{"compound": "barium platinum oxide Ba4Pt3O9", "space_group": "#1", "method": "derived from a search for surface states (r²SCAN)", "remark": "may differ on a face or cut of like energy; a learned potential puts a cut that couldn't be used 0.39 J/m² lower", "surface-to-bulk band gap ratio (semilocal DFT) [%]": 0.00}
{"compound": "β-zinc diphosphide", "space_group": "#14", "method": "derived from a search for surface states (r²SCAN)", "remark": "may differ on a face or cut of like energy", "surface-to-bulk band gap ratio (semilocal DFT) [%]": 100}
{"compound": "aragonite CaCO3", "space_group": "Pnma", "method": "derived from a search for surface states (r²SCAN)", "remark": "may differ on a face or cut of like energy", "surface-to-bulk band gap ratio (semilocal DFT) [%]": 95}
{"compound": "lead magnesium uranium oxide Pb2MgUO6", "space_group": "#14", "method": "derived from a search for surface states (r²SCAN)", "remark": "may differ on a face or cut of like energy", "surface-to-bulk band gap ratio (semilocal DFT) [%]": 100}
{"compound": "magnesium hafnium oxide MgHf2O5", "space_group": "#63", "method": "derived from a search for surface states (r²SCAN)", "surface-to-bulk band gap ratio (semilocal DFT) [%]": 92}
{"compound": "chalcopyrite zinc germanium phosphide", "method": "derived from a search for surface states (r²SCAN)", "remark": "may differ on a face or cut of like energy", "surface-to-bulk band gap ratio (semilocal DFT) [%]": 53}
{"compound": "barium zinc arsenide Ba2ZnAs2", "space_group": "#72", "method": "derived from a search for surface states (r²SCAN)", "surface-to-bulk band gap ratio (semilocal DFT) [%]": 93}
{"compound": "wurtzstannite copper zinc germanium sulfide", "method": "derived from a search for surface states (r²SCAN)", "surface-to-bulk band gap ratio (semilocal DFT) [%]": 98}
{"compound": "Mg2GaSbN4", "space_group": "Pmn21", "method": "derived from a search for surface states (r²SCAN+rVV10)", "remark": "may differ on a face or cut of like energy", "surface-to-bulk band gap ratio (semilocal DFT) [%]": 94}
{"compound": "ordered BeGeAs0.5P1.5", "space_group": "#5", "method": "derived from a search for surface states (r²SCAN+rVV10)", "remark": "may differ on a face or cut of like energy", "surface-to-bulk band gap ratio (semilocal DFT) [%]": 55}
{"compound": "Ba(BrO3)2 (barium bromate)", "space_group": "#15", "method": "derived from a search for surface states (r²SCAN)", "remark": "may differ on a face or cut of like energy", "surface-to-bulk band gap ratio (semilocal DFT) [%]": 98}
{"compound": "TlY3O6", "space_group": "R-3", "method": "derived from a search for surface states (r²SCAN)", "remark": "may differ on a face or cut of like energy", "surface-to-bulk band gap ratio (semilocal DFT) [%]": 0.00}
{"compound": "silver iridium sulfide AgIrS2", "space_group": "#11", "method": "derived from a search for surface states (r²SCAN+rVV10)", "remark": "may differ on a face or cut of like energy", "surface-to-bulk band gap ratio (semilocal DFT) [%]": 80}
{"compound": "zinc-blende InP", "space_group": "F-43m", "method": "derived from a search for surface states (r²SCAN)", "surface-to-bulk band gap ratio (semilocal DFT) [%]": 100}
{"compound": "titanium tin oxide TiSn2O6", "space_group": "#136", "method": "derived from a search for surface states (r²SCAN)", "surface-to-bulk band gap ratio (semilocal DFT) [%]": 71}
{"compound": "ilmenite magnesium metastannate", "method": "derived from a search for surface states (r²SCAN)", "surface-to-bulk band gap ratio (semilocal DFT) [%]": 100}